Q: What does GGA-PBEsol give for CdAg<sub>2</sub>Li(110) surface (Fm-3m) (9.1 Å thick) (remark: doubtful)?
A: The density of states within about 0.2 eV of the Fermi level is 0.412 states/eV per atom.

Task: estimate the GGA-PBEsol result for the (100) surface of Co3Ni2Si10 (C2/m) (10.9 Å film).
Answer: density of states within about 0.2 eV of the Fermi level 0.380 states/eV per atom

Task: estimate the SCAN result for bcc Nb.
Answer: density of states within about 0.2 eV of the Fermi level 1.397 states/eV per atom and mean Fermi velocity 6.073 10⁵ m/s

Task: estimate the DFT-LDA result for the (10-10) surface of Ag2F (P-3m1) (7.5 Å film).
Answer: density of states within about 0.2 eV of the Fermi level 0.156 states/eV per atom

Task: estimate the GGA-PBEsol result for Mo<sub>6</sub>C<sub>5</sub>(110) surface (C2/m) (8.8 Å thick).
Answer: density of states within about 0.2 eV of the Fermi level 0.462 states/eV per atom

Task: estimate the DFT-LDA result for α-Al(001) surface (10.0 Å thick).
Answer: density of states within about 0.2 eV of the Fermi level 0.470 states/eV per atom

Q: What does DFT-LDA give for Pt<sub>2</sub>GeSi(110) surface (Pmc2<sub>1</sub>) (9.3 Å thick)?
A: The density of states within about 0.2 eV of the Fermi level is 0.280 states/eV per atom.

Q: What does GGA-PBEsol give for the (111) surface of L12 FeNi3 (Pm-3m) (8.1 Å film)?
A: The density of states within about 0.2 eV of the Fermi level is 0.844 states/eV per atom and the largest spin moment on one atom is 2.904 μB.